NaCl3 [Pnma], valence-band holes | r2SCAN with spin–orbit coupling (remark: The holes are so heavy that they may hop rather than move in bands, which the calculation assumes) | maximum PF/τ at room temperature: 9.0 ×10¹⁰ W/(m K² s) | maximum PF/τ at 600 K: 12 ×10¹⁰ W/(m K² s) | maximum PF/τ at 900 K: 12 ×10¹⁰ W/(m K² s)
Rb2KScF6 [I4/m], free carriers (electrons) | HSE06 with spin–orbit coupling | peak τ-scaled power factor σS²/τ at room temperature under the constraint abs(S) ≥ 100 μV K⁻¹: 3.6 ×10¹⁰ W/(m K² s)
LaInSe2 [Amm2], free carriers (electrons) | HSE06 with spin–orbit coupling | peak τ-scaled power factor σS²/τ at 900 K under the constraint abs(S) ≥ 100 μV K⁻¹: 37 ×10¹⁰ W/(m K² s)
alpha-LiBNH5, free carriers (electrons) | HSE06 with spin–orbit coupling | maximum PF/τ at room temperature: 3.1 ×10¹⁰ W/(m K² s) | maximum PF/τ at 600 K: 9.1 ×10¹⁰ W/(m K² s) | maximum PF/τ at 900 K: 16 ×10¹⁰ W/(m K² s)
RbBrO3 [R3m], free carriers (electrons) | HSE06 with spin–orbit coupling | peak τ-scaled power factor σS²/τ at room temperature under the constraint abs(S) ≥ 100 μV K⁻¹: 4.0 ×10¹⁰ W/(m K² s) | peak τ-scaled power factor σS²/τ at 600 K under the constraint abs(S) ≥ 100 μV K⁻¹: 20 ×10¹⁰ W/(m K² s)
MgHfPt2Sb2 [I-42d], free carriers (electrons) | r2SCAN with spin–orbit coupling (remark: The undoped crystal's own electrons and holes change the coefficient by 10 μV/K or more up to 10¹⁸ per cm³ at 300 K, up to 10¹⁹ at 600 K and up to 10²⁰ at 900 K, and the second set's often at heavier doping and lower temperature too. Those values, of which some even have their sign reversed, hang on the gap, and on giving electrons and holes the same relaxation time. HSE06 gives these bands a gap of 0.07 eV) | maximum PF/τ at room temperature: 2.3 ×10¹⁰ W/(m K² s) | maximum PF/τ at 600 K: 10 ×10¹⁰ W/(m K² s) | maximum PF/τ at 900 K: 25 ×10¹⁰ W/(m K² s)
B20 RuSi, free carriers (electrons) | r2SCAN with spin–orbit coupling (remark: The undoped crystal's own electrons and holes change the coefficient by 10 μV/K or more up to 10¹⁹ per cm³ at 300 K, up to 10²¹ at 600 K and up to 10²¹ at 900 K, and the second set's often at heavier doping and lower temperature too. Those values hang on the gap, and on giving electrons and holes the same relaxation time. HSE06 gives these bands a gap of 0.64 eV) | maximum PF/τ at room temperature: 62 ×10¹⁰ W/(m K² s) | maximum PF/τ at 600 K: 82 ×10¹⁰ W/(m K² s) | maximum PF/τ at 900 K: 55 ×10¹⁰ W/(m K² s)
K3ScSi2O7 [P6_3/mmc], valence-band holes | HSE06 with spin–orbit coupling | maximum PF/τ at room temperature: 7.7 ×10¹⁰ W/(m K² s) | maximum PF/τ at 600 K: 16 ×10¹⁰ W/(m K² s) | maximum PF/τ at 900 K: 26 ×10¹⁰ W/(m K² s)
Ga4As3P [P-43m], free carriers (electrons) | HSE06 with spin–orbit coupling | maximum PF/τ at room temperature: 20 ×10¹⁰ W/(m K² s) | maximum PF/τ at 600 K: 61 ×10¹⁰ W/(m K² s) | maximum PF/τ at 900 K: 120 ×10¹⁰ W/(m K² s)
Ba3SrGe2O8 [P-3m1], holes | HSE06 with spin–orbit coupling (remark: The holes are so heavy that they may hop rather than move in bands, which the calculation assumes) | maximum PF/τ at room temperature: 12 ×10¹⁰ W/(m K² s) | maximum PF/τ at 600 K: 19 ×10¹⁰ W/(m K² s) | maximum PF/τ at 900 K: 23 ×10¹⁰ W/(m K² s)
SrZrTeO6 [P-31c], free carriers (electrons) | HSE06 with spin–orbit coupling | maximum PF/τ at room temperature: 6.7 ×10¹⁰ W/(m K² s) | maximum PF/τ at 600 K: 17 ×10¹⁰ W/(m K² s) | maximum PF/τ at 900 K: 24 ×10¹⁰ W/(m K² s)
Cu2MgGeSe4 [I-42m], valence-band holes | r2SCAN with spin–orbit coupling (remark: The undoped crystal's own electrons and holes change the coefficient by 10 μV/K or more up to 10¹⁸ per cm³ at 600 K and up to 10¹⁹ at 900 K, and the second set's often at heavier doping and lower temperature too. Those values, of which some even have their sign reversed, hang on the gap, and on giving electrons and holes the same relaxation time. r2SCAN usually makes a gap too narrow. HSE06 gives these bands a gap of 1.15 eV) | peak τ-scaled power factor σS²/τ at room temperature under the constraint abs(S) ≥ 100 μV K⁻¹: 13 ×10¹⁰ W/(m K² s)
baddeleyite-type TiO2 [P2_1/c], free carriers (electrons) | r2SCAN with spin–orbit coupling | maximum PF/τ at room temperature: 23 ×10¹⁰ W/(m K² s) | maximum PF/τ at 600 K: 39 ×10¹⁰ W/(m K² s) | maximum PF/τ at 900 K: 43 ×10¹⁰ W/(m K² s)
BaMg5Sb4 [P-3m1], valence-band holes | r2SCAN with spin–orbit coupling (remark: The undoped crystal's own electrons and holes change the coefficient by 10 μV/K or more up to 10¹⁸ per cm³ at 600 K and up to 10¹⁹ at 900 K, and the second set's often at heavier doping and lower temperature too. Those values, of which some even have their sign reversed, hang on the gap, and on giving electrons and holes the same relaxation time. r2SCAN usually makes a gap too narrow. HSE06 gives these bands a gap of 0.65 eV) | peak τ-scaled power factor σS²/τ at room temperature under the constraint abs(S) ≥ 100 μV K⁻¹: 2.7 ×10¹⁰ W/(m K² s)
Al3AsTe3 [Cm], valence-band holes | r2SCAN with spin–orbit coupling (remark: The undoped crystal's own electrons and holes change the coefficient by 10 μV/K or more up to 10¹⁹ per cm³ at 900 K, and the second set's often at heavier doping and lower temperature too. Those values hang on the gap, and on giving electrons and holes the same relaxation time. r2SCAN usually makes a gap too narrow. HSE06 gives these bands a gap of 1.13 eV) | maximum PF/τ at room temperature: 13 ×10¹⁰ W/(m K² s) | maximum PF/τ at 600 K: 24 ×10¹⁰ W/(m K² s) | maximum PF/τ at 900 K: 31 ×10¹⁰ W/(m K² s)
SnGeS3 [P2_1/c], valence-band holes | r2SCAN with spin–orbit coupling | peak τ-scaled power factor σS²/τ at room temperature under the constraint abs(S) ≥ 100 μV K⁻¹: 4.6 ×10¹⁰ W/(m K² s) | peak τ-scaled power factor σS²/τ at 600 K under the constraint abs(S) ≥ 100 μV K⁻¹: 13 ×10¹⁰ W/(m K² s)